{"compound": "BF3 adsorbed on bare bixbyite Y2O3(111)", "system": "coverage 0.52 per nm², intact", "method": "r²SCAN+rVV10", "d_min(F_ads-Y_surf) [Å]": 2.36, "d_min(B_ads-O_surf) [Å]": 1.43, "largest B-F bond length change, adsorbed minus free molecule [Å]": 0.171}